Calculated properties

1. La3CdAlS7 in P6_3, neutral S interstitial, 24-atom host supercell, chemical potentials taken from the elemental phases: DFT (r2SCAN) E_form 1.36 eV
2. Bi2AsSe in R-3m, neutral Bi monovacancy, 28-atom host supercell, chemical potentials taken from the elemental phases: DFT (PBEsol) E_form 0.08 eV
3. Sc3RhCu2 in P-3m1: SevenNet-l3i5 (machine-learned potential) lowest optical-branch frequency at the BZ center (negative for an imaginary mode) 53.61 cm⁻¹
4. Hf4C2SbTe in P-6m2: DFT (r2SCAN) lattice parameter a 3.478 Å, c-axis length 13.33 Å
5. stannite-type Cu2ZnGeSe4, substitutional P impurity at the Zn site, site fraction 1/4: DFT (r2SCAN) calculated occupied-unoccupied gap 0.000 eV
6. AlSb(110) surface in P4_2/mnm, 13.3 Å thick: DFT (PBEsol) calculated lowest direct bandgap 0.625 eV [lab value: AlSb (F-43m): smallest direct gap 2.22 eV (single crystal, 300 K, p-type, electroreflectance)]
7. PtNi2Ga in I-4m2, neutral antisite Pt on the Ni sublattice (site 2 of 2), calculated in a cell of 32 atoms: DFT (r2SCAN) average outward movement of the atoms coordinating the defect site 0.049 Å, maximum change in position of a host atom 0.091 Å
8. Ti5Sb(010) surface in Cmmm, 13.0 Å thick: DFT (r2SCAN) calculated E_gap 0.00 eV
9. Rh4CuZn3 in I4/mmm: SOGGA DOS near EF (about ±0.4 eV) 1.132 states/eV per atom
10. LaRhAsF(100) surface in P4/nmm, 12.0 Å thick: DFT (PBEsol) specific surface energy 1.08 J/m2
11. Ca2Cu4Si3P in P4mm, neutral Cu-on-Si antisite (site 3 of 3), 40-atom cell: DFT (r2SCAN) DOS near EF (about ±0.4 eV) 0.265 states/eV per atom
12. ZrFe10Si2 in C2/m, neutral interstitial N, calculated in a cell of 26 atoms: r2SCAN+rVV10 DOS near EF (about ±0.4 eV) 0.540 states/eV per atom, spin polarisation in the vicinity of the Fermi level -15.21 %, total spin moment ms of the cell 46.73 μB, largest local spin magnetic moment μ_spin 2.830 μB